When HfCl4 adsorbed on a full inhibitor layer of aniline (bound by aniline → aniline*; 3.3 per nm²) on amorphous HfO₂ with 6.7 × 10¹⁴ F atoms/cm² (1.19 nm² supercell) is calculated with r2SCAN+rVV10 (remark: one patch of a glass that a learned potential made; the slab has a lower form), the shortest distance from the molecule's Hf to an inhibitor's C is 3.50 Å, the height of the precursor's Hf above the undisturbed layer's top heavy atom is 1.2 Å and the net Bader charge of the adsorbed molecule is -0.02 e.